near-interface V_O–N defect in an a-SiO2/ML MoS2 stack, distance from interface 1 into the amorphous SiO2: 1.8 Å | HSE06+D3(BJ) (remark: one site in one model; this method missed its lab check) | A_iso(14N) of the atom with the highest spin population, q = 0 22.7 MHz
N_i near the a-HfO2/a-In3GaZn2O8 interface, 0.6 Å into the amorphous In3GaZn2O8 from interface 2, bonded to 2 O at charge +3, bonded to 2 Hf + 1 In + 1 O at charge -1 | HSE06 (remark: one site in one model; this method missed its lab check) | A_iso(14N) of the atom with the highest spin population, q = 0 33.7 MHz
V_Ga near the interface of HfO2 with the (0001) face of GaN, depth 4.2 Å in GaN, interface 2 = N-polar (000-1) GaN meeting HfO2, 4 N nearest neighbours | HSE06 (remark: one site in one model; this method missed its lab check) | A_iso(14N) of the atom with the highest spin population, q = 0 12.0 MHz
N_O defect near the interface between amorphous HfO2 and the amorphous InGa3Zn2O8 beneath it, mixed Ga/In coordination (2 Ga, 1 In), 2.3 Å inside a-InGa3Zn2O8 from interface 1 | HSE06 (remark: one site in one model; this method missed its lab check) | A_iso(14N) of the atom with the highest spin population, q = 0 34.2 MHz
an O vacancy with added N near the interface of amorphous Al2O3 on amorphous InGaZn4O7, 6.4 Å into the amorphous InGaZn4O7 from interface 1 | HSE06 (remark: one site in one model; this method missed its lab check) | A_iso(14N) of the atom with the highest spin population, q = +4 51.7 MHz
a Ga vacancy with added 3 H near the interface of Al2SiO5 on GaN(0001), 3.5 Å into the GaN from interface 1, the Ga face, (0001), of GaN against Al2SiO5 | HSE06 (remark: one site in one model; its depth differs with its charge; this method missed its lab check) | A_iso(14N) of the atom with the highest spin population, q = +5 25.2 MHz